Task: estimate the HSE06 ΔSCF on r2SCAN geometries result for a Zn atom (neighbours O at 1.85, 1.88, 1.92 and 2.47 Å; nearest metal Ga at 2.94 Å; 3.18 Å from the defect) at interstitial H (charge +1; as a hydroxyl; nearest metals Ga at 2.4 Å, In at 2.7 Å, Zn at 2.9 Å, In at 2.9 Å and Zn at 3.2 Å) in low-density amorphous InGaZnO$_4$ (4.75 g/cm³) (remark: not checked against measurements; a learned potential made the glass; without the cell's charged background, about 0.2 eV higher per unit of positive charge).
Answer: Zn 2p chemical shift in binding energy, referenced to the average of all Zn sites in the defect-free film 0.53 eV